DFT results

elementary step cyclo[C(CH2CH3)CH2CH2CH2CH]* → cyclo[C(CH2CH3)CH2CH2CHCH]* + H* on the Rh(100) surface by harmonic transition-state theory on r2SCAN+rVV10//rev-vdW-DF2 (remark: the same calculation in rev-vdW-DF2 missed its lab check on barriers) -> log₁₀ of the forward rate constant kf (s⁻¹) at 200 °C 11.2, log₁₀ of the forward rate constant kf (s⁻¹) at 300 °C 11.6, log₁₀ of the forward rate constant kf (s⁻¹) at 400 °C 11.8, log10(k_rev/s⁻¹) at 300 °C, per site at unit coverages 6.2, base-10 logarithm of the reactive sticking coefficient at 300 °C 0.0
the reaction acac* + CH3OH* → Hacac* + CH3O* on Ir(100), Hacac: acetylacetone (enol), acac: acetylacetonate by harmonic transition-state theory on optB88-vdW//rev-vdW-DF2 (remark: the same calculation in rev-vdW-DF2 missed its lab check on barriers; close to its periodic image, so may depend on the cell's size) -> base-10 logarithm of the per-site forward rate constant in s⁻¹ at 200 °C and unit coverages 7.8, base-10 logarithm of the per-site forward rate constant in s⁻¹ at 300 °C and unit coverages 8.4, base-10 logarithm of the per-site forward rate constant in s⁻¹ at 400 °C and unit coverages 8.9, log10(k_rev/s⁻¹) at 300 °C, per site at unit coverages 6.7
elementary step MoBr4* → MoBr3* + Br* on Si-covered Mo(110) with 10.7 preadsorbed Si atoms per nm², 1.12 nm² of surface per periodic cell by harmonic transition-state theory on optB88-vdW//rev-vdW-DF2 (remark: the same calculation in rev-vdW-DF2 missed its lab check on clean surfaces' barriers; no saddle was found on the path; may be too fast, as any rise to the separated fragments isn't counted) -> log₁₀ of the forward rate constant kf (s⁻¹) at 200 °C 11.8, log₁₀ of the forward rate constant kf (s⁻¹) at 300 °C 12.0, log₁₀ of the forward rate constant kf (s⁻¹) at 400 °C 12.2, base-10 logarithm of the reactive sticking coefficient at 300 °C 0.0